formula & symmetry & system & functional & remark & result \\
\hline
antiparallel bilayer of GaSe-type GaTe midway between AbbA BaaB and AbbA CbbC stacking & - & stacking sequence read from the bottom up, capital letters denote anions & HSE06-D3(BJ) on r²SCAN+rVV10 geometries & not checked against measurements; sensitive to the layer spacing, which this method didn't relax & total energy relative to AbbA BaaB stacking 27.80 meV per unit cell \\
the aqueous cleavage of the Si-N bond of SiF3-NHCH3 (a cluster model of SiCN) by acid hydrolysis with H3O⁺ & - & 3 further explicit waters, etchant at 1 mol/L, associative path & ωB97M-V/SMD//B3LYP-D4 & this method missed its lab check; probably too high, as the hydronium must stay beside the bond; ωB97M-V's Si-N barriers are far below those from measured etch rates & gas-phase electronic term ΔE‡_gas of the Gibbs energy of activation at 25 °C 59.0 kJ/mol; continuum solvation correction ΔΔG_solv to the free-energy barrier at 25 °C 29.0 kJ/mol; zero-point vibrational energy (ZPVE) contribution to the Gibbs energy of activation at 25 °C -13.8 kJ/mol; thermal enthalpy correction to ΔG‡ (excluding ZPE) at 25 °C 4.1 kJ/mol; entropy term (-TΔS) of the free energy barrier at 25 °C -12.3 kJ/mol \\
gas-phase reaction MoCl$_{2}$I$_{2}$ + HI → MoClI$_{3}$ + HCl & - & - & transition-state theory with Eckart tunneling on PBE0-D3(BJ)//ωB97X-D3(BJ) & the same calculation in ωB97M-V missed its lab check on rates; part of the path wasn't followed, so the barrier may be higher & log10 k at 100 °C (high-pressure limit, k in cm³ molecule⁻¹ s⁻¹) -18.0; log10 k at 200 °C (high-pressure limit, k in cm³ molecule⁻¹ s⁻¹) -17.0; log10 k at 300 °C (high-pressure limit, k in cm³ molecule⁻¹ s⁻¹) -16.4; log10 k at 400 °C (high-pressure limit, k in cm³ molecule⁻¹ s⁻¹) -15.9 \\
Mo (bcc) sigma-5 (210)[001] symmetric tilt boundary containing F & - & one segregated atom for every 0.89 nm² of boundary & GGA-PBEsol & only its sign in r2SCAN was checked against measurements & ΔW$_{sep}$ per solute atom (Rice-Wang), as-cleaved solute site, negative for embrittlement -3.23 eV \\
gas-phase oxidative addition of HF to W(CO)$_{5}$ to form WHF(CO)$_{5}$ & - & - & transition-state theory with Eckart tunneling on ωB97M-V//ωB97X-D3(BJ) & this method missed its lab check on rates; may be far slower at low pressure & log10 k at 100 °C (high-pressure limit, k in cm³ molecule⁻¹ s⁻¹) -19.8; log10 k at 200 °C (high-pressure limit, k in cm³ molecule⁻¹ s⁻¹) -18.3; log10 k at 300 °C (high-pressure limit, k in cm³ molecule⁻¹ s⁻¹) -17.2; log10 k at 400 °C (high-pressure limit, k in cm³ molecule⁻¹ s⁻¹) -16.5 \\
4H-carborundum & P6$_{3}$mc & substitutional Ta on the Si site, 4H polytype, charge 0, spin 1/2, on the quasi-cubic site of Si, about C1 symmetry, nucleus: Si with 4 C at 1.87 to 1.91 Å, 2.99 Å from the atom with the most spin & HSE & not fully relaxed & Voronoi spin population of the atom 0.017 electrons; N$_{s}$↑ − N$_{s}$↓ in the atom's PAW sphere 0.003 electrons; l = 1 component of the spin population in the atom's PAW sphere 0.002 electrons; d contribution to the site's PAW-sphere spin magnetisation 0.003 electrons \\
amorphous In-Zn oxide (In:Zn = 1:2) & - & Zn atom (bonded to 4 O; 3.50 Å from the defect) at an O vacancy holding one H (charge +1; as H on metal; the missing O was bonded to 2 In and 1 Zn; nearest metals Zn at 1.8 Å, In at 2.0 Å, In at 2.3 Å, In at 3.2 Å and Zn at 3.5 Å) & HSE06 on r²SCAN geometries & such values missed their lab check; a learned potential made the glass & C_Q(⁶⁷Zn) -24.5 MHz \\
H_i in a-In-Mg-Zn-O (In:Mg:Zn = 3:1:2) & - & +1 charge state, OH with O bonded to In×3 (2.20/2.23/2.54 Å), d(H···O) = 1.92 Å to the next O & r²SCAN & a learned potential made the glass; this method's wavenumbers just missed their lab check & O-H stretching vibration wavenumber without anharmonic correction 3304 cm⁻¹; interatomic distance of the O–H bond 0.989 angstrom; QTAIM charge of H 0.61 e \\
aqueous equilibrium [MoOF(OH)$_{3}$(H$_{2}$O)]⁻ + HF ⇌ [MoOF$_{2}$(OH)$_{2}$]⁻ + 2 H$_{2}$O & - & - & r²SCAN-D4/SMD//B3LYP-D4 with 12 explicit outer waters & not checked against measurements, and ωB97M-V/SMD's mean absolute error on binding constants is 2.5 log units & decadic logarithm of K$_{eq}$ at 25 °C 2.3 \\
entrance-channel complex of the gas-phase Ti(CH$_{3}$)Cl$_{3}$ + HCOOH → Ti(HCOO)Cl$_{3}$ + CH$_{4}$ protolysis & - & S = 0 & ωB97X-D3(BJ) & - & Ti-C bond length (bond that breaks during the reaction) 2.04 angstrom; bond order (Mayer) of the Ti–C bond broken on going from reactants to products 1.19; H-O bond length (bond that breaks during the reaction) 0.99 angstrom; bond order (Mayer) of the H–O bond broken on going from reactants to products 0.87; titanium–oxygen distance for the bond that the reaction forms 2.21 angstrom; Ti-O MBO (bond formed on reaction) 0.28 \\
hydroxylated rutile SnO2(110), with 4.7 terminal OH and 4.7 bridging OH per nm² & - & ordered monolayer of the silanetriol C12H28O3Si (O-H* + R-Si(OH)3 → O-Si(OH)2R* + H2O, R = dodecyl), coverage 3.11 molecules nm⁻², 2 per surface cell & rev-vdW-DF2 & this kind of calculation missed its lab check; sensitive to the slab's thickness; such changes were mostly too negative; the silanes aren't cross-linked & change in work function after coating, taken as the vacuum-level step with band bending neglected 0.22 eV \\
bare (0001) face of beta-Si$_{3}$N$_{4}$ & - & C atom (in C4H10AlO; bonded to H, O and 2 C) of the adsorbed product of the step AlMe2(OiPr) → AlMe(OiPr)* + Me*, at a coverage of 0.67/nm² & r²SCAN ΔSCF on r²SCAN+rVV10 geometries & not checked against measurements; the surface is metastable, as it has a lower form; the product may have lower forms & C 1s XPS chemical shift vs. C bonded to H, O and 2 C in gaseous dimethylaluminium isopropoxide 0.63 eV; initial-state part of the C 1s shift (relative to C bonded to H, O and 2 C in gaseous AlMe2(OiPr)) 1.73 eV; final-state relaxation contribution to the C 1s core-level shift, referenced to C bonded to H, O and 2 C in the free AlMe2(OiPr) molecule -1.10 eV \\
hafnium zirconate (HfZrO$_{4}$) & Pc & substitutional Ta on the Hf site complexed with substitutional Y on the Hf site, polar orthorhombic phase, Hf and Zr in alternate (001) planes, charge +1, spin 1/2, about C1 symmetry, nucleus: O with 2 Hf at 2.06 to 2.11 Å and 1 Zr at 2.18 Å, 2.71 Å from the atom with the most spin & r²SCAN on HSE06 geometries & a lower, rearranged state exists & ¹⁷O quadrupole coupling constant 0.74 MHz; Voronoi spin population of the atom 0.062 electrons \\
tin replacing one molybdenum atom 2.4 Å beneath the silicon-terminated (10$\bar{1}$1) face of hexagonal MoSi$_{2}$ & - & - & r²SCAN+rVV10 on rescaled rev-vdW-DF2 geometries & the same calculation in rev-vdW-DF2 missed its lab check on pure metals; metastable, as a structure with a displaced host atom lies over 1 eV lower & substitutional defect formation energy with chemical potentials from solid α-Sn and solid Mo 4.87 eV; E$_{seg}$ (vs. equivalent site 4.6 Å deep, negative when this site is preferred) -0.74 eV \\
clean Ta(110) & - & ordered monolayer of the alkyne C8H6 (R-C≡CH → RCC* + ½ H2, R = phenyl) & rev-vdW-DF2 & not checked against measurements; a small difference, which magnifies errors & differential reaction energy per molecule from 3.72 to 4.35 molecules/nm² (negative = favorable) -4.1 eV; differential reaction energy per molecule from 4.35 to 5.21 molecules/nm² (negative = favorable) -1.7 eV \\
clean W(110) & - & C atom (bonded to H, 2 C and Ru; one of 4 alike) of intact adsorbed (2,4-dimethylpentadienyl)(ethylcyclopentadienyl)ruthenium, at a coverage of 0.88/nm² & PBEsol ΔSCF on r²SCAN+rVV10 geometries & its lab check passed, but had no case like this; partly dissociated, with a bond stretched by over 18%; a charge-transfer final state, so the main line may lie higher & C 1s core-level binding energy relative to E$_{F}$ (calibrated against one experimental peak) 284.58 eV \\